{"formula": "La₂SrS₂H₄", "sg": "I4/mmm", "xc": "SOGGA", "atomic volume [Å^3/atom]": 16.7}